Computed values

DD-r²SCANH gives K2Ca2BiAs (space group P4mm, tetragonal) a calculated band gap of 2.19 eV. DFT-HSE06 predicts that Nb2Ta2CN2 (space group Imm2, orthorhombic) has a calculated band gap of 0.00 eV. rVV10 gives Nb2Se (space group P4/nmm, tetragonal) a calculated band gap of 0.00 eV. DFT-HSE06 gives Pt2ZnAl (space group P4/mmm) a calculated band gap of 0.00 eV. DFT-PBEsol gives VNi (space group P21/m) (+1.6% uniaxial strain along [010]) a calculated band gap of 0.00 eV. DFT-HSE06 gives K2AgYI6 (space group R3, rhombohedral) a calculated band gap of 3.64 eV. PBEsol+DMFT predicts that TiRhAl2 (space group I4/mmm, tetragonal) (P = 4.5 GPa) has a calculated band gap of 0.00 eV. DFT-HSE06 predicts that Ge2ZrTiO8 (space group Cmm2, orthorhombic) has a calculated band gap of 3.62 eV. PBEsol0 predicts that CsRbCd2P2 (space group P4mm, tetragonal) has a calculated band gap of 1.74 eV. DFT-HSE06 predicts that Al3NP2 (space group P3m1) has a calculated band gap of 0.92 eV. HISS+SOC gives Ga3B2P5 (space group R3m, rhombohedral) a calculated band gap of 1.62 eV. When unstrained SrHfO3 (cubic perovskite, Pm-3m) is measured, the band gap is 6.1 eV. DD-RSH-CAM predicts that tetragonal SrHfO3 (space group I4/mcm, tetragonal) (ε_biax = +3% in the (001) plane, all other strains zero) has a calculated band gap of 6.77 eV. DFT-HSE06 gives GaAl2P2Sb (space group I-4m2) a calculated band gap of 1.63 eV. evGW0@PBEsol gives YNaSSe (space group Cmmm) a calculated band gap of 3.15 eV. DFT-HSE06 predicts that GaAl2As2Sb (space group I-4m2) (at 1.5 GPa) has a calculated band gap of 1.78 eV. HSEsol gives Zn2N (space group Pnnm, orthorhombic) (constrained to the Co2N lattice) a calculated band gap of 0.00 eV.